With r²SCAN, we obtain for a Zn atom (bonded to 4 O; to 5 O without the defect; 2.88 Å from the defect) at an O vacancy holding one H (charge -1; as H on metal; the missing O was bonded to 2 Ga and 2 Zn; nearest metals Ga at 1.8 Å, Ga at 2.2 Å, Zn at 2.4 Å, Zn at 2.6 Å and Zn at 2.9 Å) in amorphous In-Ga-Zn oxide (In:Ga:Zn = 1:3:6) (remark: such values missed their lab check; a learned potential made the glass; metals trap two of the electrons, and in HSE06 such forms are almost never as stable as charge +1) a zinc-67 quadrupolar coupling C_Q of 33.6 MHz and a quadrupolar asymmetry of 0.20. With r²SCAN, we obtain for a Ga atom (bonded to 4 O at 1.85 to 1.90 Å) (the lower in coupling of 2 such) in amorphous Ga2O3 (a-Ga2O3) (sample 2, generated by quenching, no defect introduced) (remark: such values missed their lab check; a learned potential made the glass) a ⁷¹Ga NMR quadrupolar coupling parameter C_Q of 15.6 MHz and a quadrupolar asymmetry of 0.38. With transition-state theory on ωB97M-V//r²SCAN+rVV10, we obtain for the reaction Mo(CO)6 → Mo(CO)5* + CO at a full inhibitor layer of ethanol (bound by EtOH + OH* → C2H5O* + H2O; 5.4 per nm²), less one molecule per cell, on amorphous Al2O3 with 7.2 OH per nm² (1.11 nm² cell, gas at 10 Pa) (remark: not checked against measurements; an unconfirmed saddle; one patch of a glass that a learned potential made; the slab has a lower form; with estimated vibrations) a log10 of the surface reaction rate constant relative to the adsorbed state, k in s⁻¹, T = 250 °C of -18.9. Calculations on MoO2 on Si-terminated tetragonal MoSi2(112) with 16.9 preadsorbed Si atoms/nm² (surface cell area 1.24 nm²) with rev-vdW-DF2 (remark: the surface itself rearranges; the layer rearranges into a lower form than its reference; the layer has a lower arrangement that the search missed) yield a d(Mo_ads–Si_surf), shortest of 2.41 Å, a shortest bond from adsorbate Mo to surface Mo of 3.15 Å, a d(O_ads–Si_surf), shortest of 1.65 Å and a largest Mo-O bond length inside the adsorbate of 2.41 Å. Calculations on Y_i in CDO (SiCOH), CH3/Si = 2/3 (charge +1 e, most stable site in each amorphous cell, cell-averaged) with r²SCAN (remark: this method missed its lab check; the glass is a bond-switching model) yield a shortest interatomic distance from Y of 2.03 Å. Calculations on the reaction HfCp2Me2 → HfC11H13* + CH3* (HfCp2Me2 = bis(cyclopentadienyl)dimethylhafnium) on bare copper(111) (cell footprint 0.88 nm², gas pressure set to 10 Pa) with transition-state theory on rev-vdW-DF2//r²SCAN+rVV10 (remark: this method missed its lab check on sticking probabilities; from a constrained structure, not a true saddle; with estimated vibrations) yield a log10 of the surface reaction rate constant relative to the adsorbed state, k in s⁻¹, T = 250 °C of 4.3. Calculations on the reaction [C6H7N]* + Ru(tmm)(CO)3 → [C6H7N]Ru(tmm)(CO)2* + CO (Ru(tmm)(CO)3 = tricarbonyl(trimethylenemethane)ruthenium) at a full inhibitor layer of aniline (bound by aniline → aniline*; 1.8 per nm²) on bare platinum(111) (1.67 nm² supercell) with optB88-vdW//r²SCAN+rVV10 (remark: not checked against measurements; a spectator ligand has slipped on or left its metal; an unconfirmed saddle) yield a transition-state energy relative to the separated reactants of -0.09 eV and a reaction barrier from the adsorbed state of 0.69 eV. Calculations on an interstitial sodium atom (Na_i) in ordered Hf0.5Zr0.5O2 [P-1] (alloy with ordered site occupancies) with HSE06 yield a dNN(Na–O) at q = +1 of 2.04 Å and a dNN(Na–O) at q = 0 of 2.05 Å.